First-principles data

* orthorhombic In₂AlN₃ (Cmc2₁), neutral interstitial In, 24-atom simulation cell, with respect to the elemental phases: DFT (LDA) (remark: doubtful: it includes the strain energy of another functional's geometry) formation energy E_f 7.8 eV
* Zr2InC MAX phase (P63/mmc), neutral Zr interstitial, 32-atom cell, from the pure elements: DFT (r2SCAN) (remark: doubtful: it includes the strain energy of another functional's geometry) formation energy E_f 4.5 eV
* monoclinic HfTaNbN₃ (P2₁/m), neutral Nb vacancy, 24-atom simulation cell, with respect to the elemental phases: DFT-PBEsol formation energy E_f 1.0 eV
* rhombohedral GaAl₅N₆ (R3), neutral N vacancy (site 4 of 4), 48-atom simulation cell, with respect to the elemental phases: DFT-PBE formation energy E_f 5.2 eV
* trigonal Hg₃Zn₂CdS₃Se₃ (P31m), neutral S-on-Se antisite defect, 36-atom simulation cell, with respect to the elemental phases: r²SCAN+SOC (remark: doubtful: it includes the strain energy of another functional's geometry) formation energy E_f -0.1 eV
* hexagonal Pd₆ZnHg (P6̄m2), neutral Pd vacancy (site 1 of 2), 24-atom simulation cell, with respect to the elemental phases: PET-OMat-S (machine-learned potential) formation energy E_f 0.9 eV
* cubic Mg₃CuO₄ (Pm3̄m), neutral Cu vacancy, 32-atom simulation cell, with respect to the elemental phases: AM05 (remark: doubtful: it includes the strain energy of another functional's geometry) formation energy E_f 0.4 eV
* monoclinic MgZn₃O₄ (Pm), neutral Zn vacancy (site 2 of 3), 32-atom simulation cell, with respect to the elemental phases: MACE-MPA-0 (machine-learned potential) formation energy E_f 4.3 eV